Simulation summary

According to r2SCAN, a neutral Ga vacancy in defect chalcopyrite ZnGa2Se4 (I-4) (site 2c at 0 0.5 0.25, Ga-rich) has an energy of formation of 3.5 eV.
According to r2SCAN, a neutral vacancy on the oxygen sublattice in bixbyite indium oxide (under oxygen-rich conditions) has an energy of formation of 4.0 eV.